Within optB88-vdW, CdI2-type MgI2 (+1.6% biaxial strain parallel to (0001)) is found to have a calculated E_gap of 3.27 eV.

Within MACE-MPA-0 (machine-learned potential), KLaTi2O6 (No. 25) is found to have a mean atomic volume of 12.3 A^3/atom.

Within PBE0@PBE, α-Hg2MoO4 (No. 15) is found to have a calculated E_gap of 3.28 eV.

Within rVV10, NbO2 (No. 205) is found to have a DOS within ~0.4 eV of E_F of 0.944 states/eV per atom.